Simulation summary

* tetragonal Pt5InGe (P4/mmm): r2SCAN-L electronic DOS in a window of about ±0.2 eV centered on the Fermi energy 0.451 states/eV per atom
* tetragonal RuPt (P4/mmm), +3.38% shear deformation between [001] and [100]: r2SCAN-L electronic DOS in a window of about ±0.2 eV centered on the Fermi energy 1.475 states/eV per atom, ⟨vF⟩ 4.422 10⁵ m/s, strain energy per atom 10.19 meV atom⁻¹, τ_shear 6.426 GPa
* cubic Ba2TiTaO6 (Fm-3m), under 3 GPa pressure: DFT-r2SCAN electronic DOS in a window of about ±0.2 eV centered on the Fermi energy 0.218 states/eV per atom
* Ta3Cr2 (I4/mmm), +1.2% biaxial strain in the (001) plane: DFT-r2SCAN electronic DOS in a window of about ±0.2 eV centered on the Fermi energy 1.143 states/eV per atom, strain energy per atom 4.751 meV atom⁻¹, ⟨σ∥⟩ (tension positive) 4.187 GPa
* Zr2W2N3 (C2/m), +1.6% uniaxial strain along [100]: MVS electronic DOS in a window of about ±0.2 eV centered on the Fermi energy 0.233 states/eV per atom
* cubic MnAl (Pm-3m), -0.5% (110) biaxial strain: DFT-HSE06 electronic DOS in a window of about ±0.2 eV centered on the Fermi energy 0.296 states/eV per atom, DOS spin polarization near EF -43.09 %, highest spin magnetic moment among all atomic sites 3.720 Bohr magnetons; vs experimental value: unstrained MnAl (τ, P4/mmm): ordered moment = 1.94 μB (for Mn)
* monoclinic Sr2IrInO6 (C2/m), +0.75% (001) biaxial strain: DFT-PBEsol electronic DOS in a window of about ±0.2 eV centered on the Fermi energy 0.491 states/eV per atom, DOS spin polarization near EF -76.57 %, highest spin magnetic moment among all atomic sites 1.080 Bohr magnetons, strain energy per atom 0.800 meV atom⁻¹, ⟨σ∥⟩ (tension positive) 1.448 GPa
* cubic ZrCu4Cd (F-43m): r2SCAN-L electronic DOS in a window of about ±0.2 eV centered on the Fermi energy 0.254 states/eV per atom
* NbMoB2 (Amm2), on the lattice of CrMoB2: mBEEF electronic DOS in a window of about ±0.2 eV centered on the Fermi energy 0.320 states/eV per atom, ⟨vF⟩ 6.574 10⁵ m/s
* tetragonal Zr3W2 (I4/mmm), at the lattice parameters of Ta3W2: r2SCAN+SOC electronic DOS in a window of about ±0.2 eV centered on the Fermi energy 1.337 states/eV per atom
* trigonal NbWMoS6 (P3m1): rev-vdW-DF2 electronic DOS in a window of about ±0.2 eV centered on the Fermi energy 0.301 states/eV per atom
* monoclinic Hf2ReS3Se3 (Cm): r2SCAN+rVV10 electronic DOS in a window of about ±0.2 eV centered on the Fermi energy 0.170 states/eV per atom
* Ba3SrMg4 (P4/mmm), +1.5% uniaxial strain along [001]: DFT-HSE06 electronic DOS in a window of about ±0.2 eV centered on the Fermi energy 0.678 states/eV per atom
* rhombohedral Co2IrAl4 (R-3m): DFT-PBEsol electronic DOS in a window of about ±0.2 eV centered on the Fermi energy 0.595 states/eV per atom, arithmetic mean of the Voigt and Reuss shear moduli 95.12 GPa, E_Hill 239.7 GPa, elastic stiffness constant C11 314.2 GPa, elastic stiffness constant C12 110.2 GPa, elastic stiffness constant C13 87.25 GPa
* hexagonal VSn (P6/mmm), +1% (10-10) biaxial strain: DFT-r2SCAN electronic DOS in a window of about ±0.2 eV centered on the Fermi energy 0.770 states/eV per atom, strain energy per atom 2.825 meV atom⁻¹, ⟨σ∥⟩ (tension positive) 2.304 GPa
* tetragonal Hf2MoGe2 (P4/mbm): DFT-r2SCAN electronic DOS in a window of about ±0.2 eV centered on the Fermi energy 0.269 states/eV per atom